DFT results

Crystal & Case & Functional & Remark & Result \\
\hline
wurtzite GaN & point defect V$_{\mathrm{Ga}}$, charge 0, spin 3/2, about C3v symmetry, nucleus: Ga with 4 N at 1.94 to 1.96 Å, 4.93 Å from the atom with the most spin & DD-PBE0 on HSE06 geometries & the isotropic part lacks core polarization & A$_{iso}$(⁶⁹Ga) -2.81 MHz; ⁶⁹Ga anisotropic hyperfine parameter b (A∥ = a + 2b) -0.05 MHz \\
α-cristobalite SiO2(101) with 4.9 single silanols per nm² & etch step (*CH2)(*O)2SiF + H2O(g) → (*CH2)(*O)SiF(OH) + *OH (H2O breaking the Si-O back bond; CH2 in place of one of the site's O neighbours), 1.63 nm² cell & transition-state theory on HSE06-D3(BJ)//r2SCAN+rVV10 with a ωB97M-V cluster correction & r2SCAN+rVV10 missed its lab check on barriers; a higher saddle may lie on the way & log₁₀ of the barrier-crossing rate (s⁻¹ per free site) from the gas phase at 25 °C and 1 Torr -18.4; log₁₀ of the barrier-crossing rate (s⁻¹ per free site) from the gas phase at 250 °C and 1 Torr -9.9; log₁₀ of the barrier-crossing rate (s⁻¹ per free site) from the gas phase at 600 °C and 1 Torr -5.2; log10(k/s⁻¹) for barrier crossing from the adsorbed state at 25 °C -17.5; log10(k/s⁻¹) for barrier crossing from the adsorbed state at 250 °C -5.1; log10(k/s⁻¹) for barrier crossing from the adsorbed state at 600 °C 1.4 \\
substitutional fluorine impurity (F_O) in amorphous InGaZnO$_{4}$ prepared by melt quenching at 3 K/ps & at an O site originally bonded to Ga at 1.85 Å, Zn at 1.97 Å, Zn at 2.14 Å, In at 2.21 Å, Fermi level at the conduction band minimum, against ½F2 and ½O2 & HSE06 (relaxed in HSE06) & a learned potential made the glass; not checked against measurements; one site in one model & energy of formation for charge state +1 -0.60 eV \\
Y-doped wurtzite GaN with Y on 16.7% of cation sites & (0001) film at 0% biaxial strain, one quasi-random Ga40Y8N48 cell, single domain & r²SCAN & the same calculation in r2SCAN+rVV10 missed its lab check & effective thin-film piezoelectric coefficient d$_{33}$,f (substrate-clamped, along the surface normal) 4.60 pm/V \\